With HISS, we obtain for Au6AgBi5In4 (space group Fmmm) a density of states within about 0.4 eV of the Fermi level of 0.301 states/eV per atom.